Calculated properties

a-Al2O3 surface, no adsorbates, ligand transfer O* + Hhfac → O-H* + hfac*, which hands hfac to a top Al atom (originally bonded to 3 O), surface unit cell of 1.11 nm² by r2SCAN+rVV10 (remark: one patch of a glass that a learned potential made) => ZPVE correction to the adsorption energy before reaction 0.04 eV, zero-point energy correction to the reaction energy, from separated reactants to product 0.05 eV
H-terminated Si(100)-(2×1) with one H per dimer atom, reaction Si-H* + Si(OEt)4 → Si-Si(OEt)3* + EtOH (ligand exchange on a hydrogen-ended surface), surface cell area 1.18 nm² by r2SCAN+rVV10 => change in zero-point energy on adsorption, before reaction 0.00 eV, difference in zero-point energy between the separated products and the separated reactants (products minus reactants) 0.05 eV
amorphous SiO2 with a free OH density of 1.4 nm⁻², etch step (*O)3Si(OH) + HCl(g) → (*O)3SiCl + H2O(g) (HCl replacing OH), reacting Si initially has O nearest neighbors at 1.62, 1.64, 1.64 and 1.66 Å and loses its bond to the one at 1.62 Å, 1.45 nm² cell by r2SCAN+rVV10 (remark: one patch of a glass that a learned potential made; one site of one small amorphous model; the surface is metastable, as it has a lower form) => change in zero-point energy upon adsorption, before reaction 0.06 eV